We ran DFT-HSE06 on the F-H pair (F_i–H_i) in m-HfO2 (net spin 0 μB at charge 0 and 1 μB at charge -1) (remark: one charge is never the lowest (negative U); the host also self-traps holes; such energies were too low in their lab check) and found that its vertical emission energy for radiative hole capture at charge state -1 is 4.62 eV.
When an O-site vacancy (V_O) in m-ZrO2 (on the O site with 4 Zr neighbours at a mean 2.21 Å, net spin 0 μB at charge 0 and 1 μB at charge -1) is calculated with DD-r²SCAN (remark: the host also self-traps holes; such values missed their lab check), the vertical emission energy for radiative hole capture at charge state -1 is 4.65 eV.
We ran DFT-HSE06 on Re on Si's site in beta-Si3N4 (P63/m) (net spin 1 μB at charge -2 and 0 μB at charge -3) (remark: one charge is never the lowest (negative U); such energies were too low in their lab check) and found that its Eem for electron capture at q = -2 (vertical, if radiative) is 1.21 eV, its E_opt (vertical), electron photoionization to the conduction band from charge -3 is 3.02 eV, its vertical emission energy for radiative hole capture at charge state -3 is 2.75 eV and its E_abs for hole photoemission to the valence band from q = -2 (vertical) is 4.56 eV.
When the Nb interstitial (Nb_i) in Si (net spin 1 μB at charge 0 and 0 μB at charge -1) is calculated with DFT-HSE06 (remark: such energies were too low in their lab check), the Eem for electron capture at q = 0 (vertical, if radiative) is 0.11 eV, the E_opt (vertical), electron photoionization to the conduction band from charge -1 is 0.26 eV, the vertical emission energy for radiative hole capture at charge state -1 is 0.88 eV and the E_abs for hole photoemission to the valence band from q = 0 (vertical) is 1.03 eV.
We ran HISS on the F-H pair (F_i–H_i) in alpha-quartz SiO2 (net spin 1 μB at charge -1 and 0 μB at charge -2) (remark: one charge is never the lowest (negative U); the pair isn't bound at some charges; such values missed their lab check) and found that its Eem for electron capture at q = -1 (vertical, if radiative) is 0.18 eV, its E_opt (vertical), electron photoionization to the conduction band from charge -2 is 5.15 eV, its vertical emission energy for radiative hole capture at charge state -2 is 3.82 eV and its E_abs for hole photoemission to the valence band from q = -1 (vertical) is 8.80 eV.
We ran HISS on a Li dopant on a Ga site (Li_Ga) in β-Ga2O3 (C2/m, No. 12) (on the Ga site with 4 O neighbours at a mean 1.84 Å, net spin 3 μB at charge +1 and 2 μB at charge 0, in a metastable form at charge 0) (remark: the spin is unsure; the host also self-traps holes; such values missed their lab check) and found that its vertical emission energy for radiative hole capture at charge state 0 is 0.34 eV and its E_abs for hole photoemission to the valence band from q = +1 (vertical) is 3.19 eV.
When the C interstitial (C_i) in zinc-blende Si0.5Ge0.5 (an ordered alloy, net spin 1 μB at charge +1 and 0 μB at charge 0) is calculated with DD-r²SCAN (remark: such values missed their lab check), the Eem for electron capture at q = +1 (vertical, if radiative) is 0.71 eV, the E_opt (vertical), electron photoionization to the conduction band from charge 0 is 0.93 eV, the vertical emission energy for radiative hole capture at charge state 0 is 0.17 eV and the E_abs for hole photoemission to the valence band from q = +1 (vertical) is 0.38 eV.
We ran DD-r²SCAN on K replacing Zn in wurtzite ZnO (P63mc) (total spin moment of 1 μB in the 0 charge state and 0 μB in the -1 charge state) (remark: such values missed their lab check) and found that its Eem for electron capture at q = 0 (vertical, if radiative) is 1.46 eV and its E_abs for hole photoemission to the valence band from q = 0 (vertical) is 1.89 eV.